DFT results

When YScIn<sub>2</sub>N<sub>4</sub> [Cm] is calculated with mTASK, the hole mass (harmonic mean over directions) is 0.549 m_e.
We ran r²SCAN on MgHgSn2P4 [I-4] and found that its hole mass (harmonic mean over directions) is 0.239 m_e and its highest zone-centre vibration of the computed cell is 365.3 cm⁻¹.
When Y3Sc2InN6 [P4/mmm] is calculated with r²SCAN, the hole mass (harmonic mean over directions) is 0.405 m_e.
When B<sub>2</sub>NP [P3m1] is calculated with mBJ, the hole mass (harmonic mean over directions) is 0.370 m_e.
When MgHg2ZnTe4 [R3m] is calculated with r2SCAN+D3(BJ)-ATM, the hole mass (harmonic mean over directions) is 0.131 m_e.
We ran MS-PBEl on ordered Mg<sub>0.4</sub>Zn<sub>0.2</sub>Cd<sub>0.4</sub>O [Imm2] and found that its hole mass (harmonic mean over directions) is 1.265 m_e and its energy of mixing from Mg2Zn3O5 and Mg2Cd3O5 in the Imm2 structure is 0.710 meV/atom.
When CaSnTe<sub>2</sub> [P4/mmm] is calculated with r²SCAN, the hole mass (harmonic mean over directions) is 0.049 m_e.
When Pb<sub>3</sub>HgSe<sub>3</sub>Te [R3m] is calculated with r²SCAN, the hole mass (harmonic mean over directions) is 0.679 m_e.
We ran GGA-PBEsol on AuRhS<sub>2</sub> [R-3m] and found that its hole mass (harmonic mean over directions) is 0.835 m_e, its shear modulus (Hill average) is 34.87 GPa, its Young's modulus (Hill average) is 95.48 GPa, its elastic constant C11 is 149.7 GPa and its elastic constant C12 is 71.10 GPa.
We ran r²SCAN on Ca2ThTe4 [Cmmm] and found that its hole mass (harmonic mean over directions) is 1.028 m_e.
When Cs<sub>2</sub>ZnSiTe<sub>4</sub> [I-42m] is calculated with r2SCAN+SOC, the hole mass (harmonic mean over directions) is 0.512 m_e.
We ran GGA-PBEsol on Mg<sub>4</sub>MnSe<sub>2</sub>Te<sub>3</sub> [Imm2] (remark: not the ground state) and found that its hole mass (harmonic mean over directions) is 0.466 m_e, its shear modulus (Hill average) is 12.25 GPa, its Young's modulus (Hill average) is 33.49 GPa, its largest spin moment on one atom is 4.356 μB, its Poisson's ratio (Hill average) is 0.367 and its longitudinal speed of sound in a polycrystal is 3.875 km/s.
When ordered Mg<sub>0.5</sub>Zn<sub>0.5</sub>Se [P3m1] is calculated with LAK, the hole mass (harmonic mean over directions) is 0.462 m_e.
We ran TASK on keutschite (AgCu<sub>2</sub>AsS<sub>4</sub>) and found that its hole mass (harmonic mean over directions) is 0.327 m_e.
We ran GGA-PBEsol on Mg<sub>6</sub>S<sub>2</sub>Te<sub>3</sub>Se [P1] (remark: doubtful) and found that its hole mass (harmonic mean over directions) is 0.665 m_e.
When CoCr<sub>2</sub>SnO<sub>6</sub> [R3] is calculated with HISS (remark: doubtful), the hole mass (harmonic mean over directions) is 6.060 m_e.